DFT results

## LaPdCd2 (Cmcm), r2SCAN structure, axes a < c < b
r2SCAN with spin–orbit coupling results
ballistic conductance per area (across the (001) plane): 0.292 ×10¹⁵ S/m²
ballistic conductance per area (across the (100) plane): 0.443 ×10¹⁵ S/m²
ballistic conductance per area (across the (010) plane): 0.214 ×10¹⁵ S/m²
ballistic conductance per area (across the (110) plane): 0.421 ×10¹⁵ S/m²
ballistic conductance per area (across the (101) plane): 0.420 ×10¹⁵ S/m²
ballistic conductance per area (across the (011) plane): 0.276 ×10¹⁵ S/m²

## CaCdSn (#189), after r2SCAN structural relaxation
r²SCAN results
ballistic conductance per area (across the (0001) plane): 0.0457 ×10¹⁵ S/m²
ballistic conductance per area (across the (10-10) plane): 0.0615 ×10¹⁵ S/m²
ballistic conductance per area (across the (11-20) plane): 0.0624 ×10¹⁵ S/m²
ballistic conductance per area (across the (10-11) plane): 0.0552 ×10¹⁵ S/m²

## NaPd<sub>3</sub>H<sub>2</sub> (#65), at the r2SCAN equilibrium geometry, lattice constants ordered c < a < b
HSE results
ballistic conductance per area (across the (001) plane): 0.605 ×10¹⁵ S/m²
ballistic conductance per area (across the (100) plane): 0.360 ×10¹⁵ S/m²
ballistic conductance per area (across the (010) plane): 0.392 ×10¹⁵ S/m²
ballistic conductance per area (across the (110) plane): 0.355 ×10¹⁵ S/m²
ballistic conductance per area (across the (101) plane): 0.564 ×10¹⁵ S/m²
ballistic conductance per area (across the (011) plane): 0.583 ×10¹⁵ S/m²

## K<sub>2</sub>Hg<sub>7</sub> (#164), after r2SCAN structural relaxation
HSE results
ballistic conductance per area (across the (0001) plane): 0.298 ×10¹⁵ S/m²
ballistic conductance per area (across the (10-10) plane): 0.323 ×10¹⁵ S/m²
ballistic conductance per area (across the (11-20) plane): 0.332 ×10¹⁵ S/m²
ballistic conductance per area (across the (10-11) plane): 0.334 ×10¹⁵ S/m²

## Ti<sub>2</sub>Ag (#139), after r2SCAN structural relaxation
LAK results
ballistic conductance per area (across the (001) plane): 0.581 ×10¹⁵ S/m²
ballistic conductance per area (across the (100) plane): 0.419 ×10¹⁵ S/m²
ballistic conductance per area (across the (110) plane): 0.441 ×10¹⁵ S/m²
ballistic conductance per area (across the (101) plane): 0.433 ×10¹⁵ S/m²
ballistic conductance per area (across the (111) plane): 0.456 ×10¹⁵ S/m²

## Zr<sub>3</sub>Cu<sub>2</sub>Zn (#227), after r2SCAN structural relaxation
r2SCAN with spin–orbit coupling results
ballistic conductance per area (across the (001) plane): 0.402 ×10¹⁵ S/m²
ballistic conductance per area (across the (110) plane): 0.399 ×10¹⁵ S/m²
ballistic conductance per area (across the (111) plane): 0.403 ×10¹⁵ S/m²

## L12 Pd<sub>3</sub>Sn (#221), after r2SCAN structural relaxation
r²SCAN results
ballistic conductance per area (across the (001) plane): 0.162 ×10¹⁵ S/m²
ballistic conductance per area (across the (110) plane): 0.166 ×10¹⁵ S/m²
ballistic conductance per area (across the (111) plane): 0.160 ×10¹⁵ S/m²

## VRh (P4/mmm), r2SCAN structure
LAK results
remark: the lattice has imaginary phonons at 295 K in one or more functionals
ballistic conductance per area (across the (001) plane): 1.19 ×10¹⁵ S/m²
ballistic conductance per area (across the (100) plane): 1.33 ×10¹⁵ S/m²
ballistic conductance per area (across the (110) plane): 1.49 ×10¹⁵ S/m²
ballistic conductance per area (across the (101) plane): 1.41 ×10¹⁵ S/m²
ballistic conductance per area (across the (111) plane): 1.50 ×10¹⁵ S/m²

## Hf<sub>2</sub>Ga (#140), after r2SCAN structural relaxation
r2SCAN with spin–orbit coupling results
ballistic conductance per area (across the (001) plane): 0.758 ×10¹⁵ S/m²
ballistic conductance per area (across the (100) plane): 0.508 ×10¹⁵ S/m²
ballistic conductance per area (across the (110) plane): 0.502 ×10¹⁵ S/m²
ballistic conductance per area (across the (101) plane): 0.713 ×10¹⁵ S/m²
ballistic conductance per area (across the (111) plane): 0.678 ×10¹⁵ S/m²

## Nb<sub>2</sub>B<sub>3</sub> (#63)
GGA-PBEsol results
remark: not checked against measurements
ballistic conductance per area (across the (001) plane): 0.828 ×10¹⁵ S/m²
ballistic conductance per area (across the (100) plane): 0.714 ×10¹⁵ S/m²
ballistic conductance per area (across the (010) plane): 0.578 ×10¹⁵ S/m²
ballistic conductance per area (across the (110) plane): 0.711 ×10¹⁵ S/m²
ballistic conductance per area (across the (101) plane): 0.741 ×10¹⁵ S/m²
ballistic conductance per area (across the (011) plane): 0.825 ×10¹⁵ S/m²

## SrAg<sub>5</sub> (#191), after r2SCAN structural relaxation
r²SCAN results
ballistic conductance per area (across the (0001) plane): 0.768 ×10¹⁵ S/m²
ballistic conductance per area (across the (10-10) plane): 0.526 ×10¹⁵ S/m²
ballistic conductance per area (across the (11-20) plane): 0.539 ×10¹⁵ S/m²
ballistic conductance per area (across the (10-11) plane): 0.704 ×10¹⁵ S/m²

## HfRhSn (#189), after r2SCAN structural relaxation
HSE results
ballistic conductance per area (across the (0001) plane): 0.498 ×10¹⁵ S/m²
ballistic conductance per area (across the (10-10) plane): 0.0568 ×10¹⁵ S/m²
ballistic conductance per area (across the (11-20) plane): 0.0559 ×10¹⁵ S/m²
ballistic conductance per area (across the (10-11) plane): 0.433 ×10¹⁵ S/m²

## TlTe (thallium monotelluride) (#140), after r2SCAN structural relaxation
r²SCAN results
remark: without dispersion, so weakly bound layers or chains may lie too far apart
ballistic conductance per area (across the (001) plane): 0.219 ×10¹⁵ S/m²
ballistic conductance per area (across the (100) plane): 0.0738 ×10¹⁵ S/m²
ballistic conductance per area (across the (110) plane): 0.0730 ×10¹⁵ S/m²
ballistic conductance per area (across the (101) plane): 0.202 ×10¹⁵ S/m²
ballistic conductance per area (across the (111) plane): 0.189 ×10¹⁵ S/m²

## LaMgRh (Pnma), r2SCAN structure, axes b < a < c
LAK results
ballistic conductance per area (across the (001) plane): 0.199 ×10¹⁵ S/m²
ballistic conductance per area (across the (100) plane): 0.260 ×10¹⁵ S/m²
ballistic conductance per area (across the (010) plane): 0.349 ×10¹⁵ S/m²
ballistic conductance per area (across the (110) plane): 0.331 ×10¹⁵ S/m²
ballistic conductance per area (across the (101) plane): 0.257 ×10¹⁵ S/m²
ballistic conductance per area (across the (011) plane): 0.345 ×10¹⁵ S/m²

## Mo<sub>3</sub>B<sub>2</sub> (#127), after r2SCAN structural relaxation
r2SCAN with spin–orbit coupling results
ballistic conductance per area (across the (001) plane): 0.779 ×10¹⁵ S/m²
ballistic conductance per area (across the (100) plane): 0.880 ×10¹⁵ S/m²
ballistic conductance per area (across the (110) plane): 0.850 ×10¹⁵ S/m²
ballistic conductance per area (across the (101) plane): 0.777 ×10¹⁵ S/m²
ballistic conductance per area (across the (111) plane): 0.787 ×10¹⁵ S/m²

## CaZn<sub>2</sub> (#74), r2SCAN-optimized geometry with lattice parameters a < b < c
GGA-PBEsol results
ballistic conductance per area (across the (111) plane): 0.518 ×10¹⁵ S/m²